Computed values

formula	space group	functional	electron DOS mass mde [m₀]	Nc at room temperature [per cm³]	E_CB2 − E_CB1 [eV]	valence-band hole effective mass [m₀]	DOS effective mass m*_DOS (holes) [m₀]	Nv at room temperature [per cm³]
cadmium beryllium selenide (CdBe2Se3)	Fdd2, no. 43	DFT (r2SCAN)	0.23	2.8e+18	0.07	0.73	1.1	2.9e+19